Simulation summary

| Compound | System | Functional | Remark | Result |
|---|---|---|---|---|
| V_O in low-density a-InGaZnO$_4$ (4.75 g/cm³) | N = 168 atoms, sample 2, E$_F$ − E$_{CBM}$ = 0, with respect to ½O$_2$ | hybrid DFT (HSE06) | a learned potential made the glass; not checked against measurements | formation energy at the most stable site in charge state +2 3.05 eV; formation energy at the most stable site in charge state 0 2.47 eV |
| interstitial H in non-crystalline Ga$_2$O$_3$ | N = 180 atoms, sample 6, E$_F$ − E$_{CBM}$ = 0, with respect to ½H$_2$ | HISS | a learned potential made the glass; not checked against measurements; includes a lasting rearrangement of the glass | formation energy at the energetically preferred site for a hydroxyl beside a pair of trapped electrons, net charge -1 -0.51 eV |
| H interstitial in an amorphous In-Zn mixed oxide (In:Zn = 1:1 by moles of metal) | N = 162 atoms, sample 2, E$_F$ − E$_{CBM}$ = 0, with respect to ½H$_2$ | DFT (r2SCAN) | a learned potential made the glass; not checked against measurements; the trap may ionise in a larger cell; includes a lasting rearrangement of the glass | formation energy at the energetically preferred site for a hydroxyl beside a pair of trapped electrons, net charge -1 0.17 eV |
| an O vacancy in amorphous Ga-Zn oxide (Ga:Zn = 2:1) | 168-atom sample no. 3, Fermi level at the conduction band minimum, against ½O2 | HSE06 (relaxed in HSE06) | a learned potential made the glass; not checked against measurements | formation energy at the most stable site in charge state +2 3.16 eV; formation energy at the most stable site in charge state 0 2.97 eV |
| V_O in a-In-Zn-O (In:Zn = 2:1) | N = 168 atoms, sample 8, E$_F$ − E$_{CBM}$ = 0, with respect to ½O$_2$ | HSE06 (relaxed in HSE06) | a learned potential made the glass; not checked against measurements | formation energy at the most stable site in charge state +2 1.12 eV; formation energy at the most stable site in charge state 0 2.55 eV |
| H interstitial in an amorphous Ga-Zn mixed oxide (Ga:Zn = 1:5 by moles of metal) | N = 150 atoms, sample 4, E$_F$ − E$_{CBM}$ = 0, with respect to ½H$_2$ | DD-PBE0 | a learned potential made the glass; not checked against measurements; includes a lasting rearrangement of the glass | formation energy at the energetically preferred site for a hydroxyl beside a pair of trapped electrons, net charge -1 -0.24 eV |
| H interstitial in an amorphous Ga-Zn mixed oxide (Ga:Zn = 1:2 by moles of metal) | N = 156 atoms, sample 2, E$_F$ − E$_{CBM}$ = 0, with respect to ½H$_2$ | hybrid DFT (HSE06) | a learned potential made the glass; not checked against measurements | formation energy at the most stable site in charge state +1 -1.06 eV; defect formation energy at the lowest-energy site (q = -1, only the hydride counted for q = -1) 0.52 eV |
| oxygen vacancy (V_O) in amorphous indium gallium zinc oxide with In:Ga:Zn = 3:1:2 | N = 168 atoms, sample 6, E$_F$ − E$_{CBM}$ = 0, with respect to ½O$_2$ | DD-PBE0 | a learned potential made the glass; not checked against measurements; corrected for the glass's own relaxation | formation energy at the most stable site in charge state 0 2.41 eV |
| H interstitial in an amorphous In-Ga mixed oxide (In:Ga = 1:1 by moles of metal) | N = 180 atoms, sample 3, E$_F$ − E$_{CBM}$ = 0, with respect to ½H$_2$ | HSE06 (relaxed in HSE06) | a learned potential made the glass; not checked against measurements; includes a lasting rearrangement of the glass | formation energy at the energetically preferred site for a hydroxyl beside a pair of trapped electrons, net charge -1 0.20 eV |
| oxygen vacancy (V_O) in amorphous indium gallium zinc oxide with In:Ga:Zn = 1:2:1 | N = 171 atoms, sample 7, E$_F$ − E$_{CBM}$ = 0, with respect to ½O$_2$ | hybrid DFT (HSE06) | a learned potential made the glass; not checked against measurements | formation energy at the most stable site in charge state +2 2.21 eV; formation energy at the most stable site in charge state 0 2.51 eV |
| oxygen vacancy (V_O) in amorphous indium gallium zinc oxide with In:Ga:Zn = 1:3:2 | N = 168 atoms, sample 6, E$_F$ − E$_{CBM}$ = 0, with respect to ½O$_2$ | hybrid DFT (HSE06) | a learned potential made the glass; not checked against measurements | formation energy at the most stable site in charge state +2 2.72 eV; formation energy at the most stable site in charge state 0 2.53 eV |
| H interstitial in an amorphous Ga-Zn mixed oxide (Ga:Zn = 1:1 by moles of metal) | N = 162 atoms, sample 2, E$_F$ − E$_{CBM}$ = 0, with respect to ½H$_2$ | DD-PBE0 | a learned potential made the glass; not checked against measurements; corrected for the glass's own relaxation | formation energy at the most stable site in charge state +1 0.12 eV |
| H interstitial in an amorphous In-Ga mixed oxide (In:Ga = 1:5 by moles of metal) | N = 180 atoms, sample 6, E$_F$ − E$_{CBM}$ = 0, with respect to ½H$_2$ | HSE06 (relaxed in HSE06) | a learned potential made the glass; not checked against measurements; includes a lasting rearrangement of the glass | formation energy at the energetically preferred site for a hydroxyl beside a pair of trapped electrons, net charge -1 0.02 eV |
| H interstitial in an amorphous In-Ga mixed oxide (In:Ga = 2:1 by moles of metal) | mean over samples, E$_F$ = E$_c$, versus ½H$_2$ | HSE06 (relaxed in HSE06) | a learned potential made the glass; not checked against measurements | formation energy at the most stable site in charge state +1 -1.24 eV; defect formation energy at the lowest-energy site (q = -1, only the hydride counted for q = -1) 0.93 eV |
| H_i defect in amorphous In-Ga-Zn oxide, cation ratio In:Ga:Zn = 1:1:2 | N = 162 atoms, sample 5, E$_F$ − E$_{CBM}$ = 0, with respect to ½H$_2$ | DD-PBE0 | a learned potential made the glass; not checked against measurements | formation energy at the most stable site in charge state +1 -0.58 eV; defect formation energy at the lowest-energy site (q = -1, only the hydride counted for q = -1) 0.38 eV |
| interstitial H in amorphous In-Ga-Zn oxide (In:Ga:Zn = 5:1:3) | mean over samples, Fermi level at the conduction band minimum, against ½H2 | DD-PBE0 | a learned potential made the glass; not checked against measurements | formation energy at the most stable site in charge state +1 -1.17 eV; defect formation energy at the lowest-energy site (q = -1, only the hydride counted for q = -1) 0.54 eV |